Computed values

At the r2SCAN meta-GGA level, cleavage through a sheet of Zn on Ir sites in the (111) plane of Ir (Fm-3m) (3.91 Zn per nm² or 1 per 4 primitive cells of the plane, neutral cell, cut between atomic planes 2.22 Å apart) (remark: not checked against measurements) shows a change in the rigid work of separation per Zn atom (from the pure crystal's) of -0.17 eV, a peak traction (in rigid separation) of 40.1 GPa and a relative change in the peak traction (from the pure crystal's) of -5.6 %.